Computed values

crystal	symmetry	theory	result	experiment
Li<sub>4</sub>Ni<sub>3</sub>Ti<sub>3</sub>O<sub>7</sub>(TeO<sub>6</sub>)(TeO<sub>3</sub>)	Cm, No. 8	HSE06	calculated smallest valence-to-conduction band separation at the same k-point 3.03 eV	-
ZrSeS	P3m1	HSE06	calculated smallest valence-to-conduction band separation at the same k-point 2.05 eV	-
cadmium(II) selenide (CdSe)	P6<sub>2</sub>22, No. 180	HSE06+D3	calculated smallest valence-to-conduction band separation at the same k-point 1.34 eV; density 6.49 g/cc; ΔE vs. competing phases 61 meV atom⁻¹	CdSe (P63mc): density = 5.74 g/cm³ (300 K); CdSe (hexagonal, P63mc): band gap = 1.7 eV
tetragonal calcium titanium oxide	-	r2SCAN	calculated smallest valence-to-conduction band separation at the same k-point 2.74 eV	CaTiO3 (orthorhombic perovskite, Pnma): smallest direct gap = 3.5 eV (Gamma-Gamma, approximate)
K2MnS2	Ibam	HSE06	calculated smallest valence-to-conduction band separation at the same k-point 3.78 eV	-
Zn<sub>2</sub>TeO<sub>5</sub>	P2<sub>1</sub>, No. 4	HSE06	calculated smallest valence-to-conduction band separation at the same k-point 2.93 eV	-
LaTiNbO6	P312	HSE06	calculated smallest valence-to-conduction band separation at the same k-point 5.14 eV	-
ZnIn<sub>2</sub>SnP<sub>4</sub>	I-4, No. 82	HSE06	calculated smallest valence-to-conduction band separation at the same k-point 1.46 eV	-